Simulation summary

Au<sub>3</sub>VS<sub>3</sub>Se [R3m] | PBEsol | elastic Debye temperature θ<sub>D</sub>: 187.0 K
Zn<sub>4</sub>Se<sub>3</sub>Te [R3m] | PBEsol | elastic Debye temperature θ<sub>D</sub>: 258.5 K
MgInSc<sub>2</sub>Ni [Cmcm] | MACE-MPA-0 (machine-learned potential) | elastic Debye temperature θ<sub>D</sub>: 306.5 K
Ga<sub>4</sub>SiGe<sub>3</sub>P<sub>4</sub> [Cm] | PET-MAD-S 1.6 (machine-learned potential) | elastic Debye temperature θ<sub>D</sub>: 398.5 K
SrHOI [P6<sub>3</sub>mc] | LDA | elastic Debye temperature θ<sub>D</sub>: 218.7 K
Cs2KCdF6 [C2/m] | r2SCAN (remark: doubtful) | elastic Debye temperature θ<sub>D</sub>: 225.2 K
BaCuSnSb [Cmcm] | PBEsol | elastic Debye temperature θ<sub>D</sub>: 211.6 K
Mg<sub>4</sub>Al [Immm] | PBEsol | elastic Debye temperature θ<sub>D</sub>: 425.9 K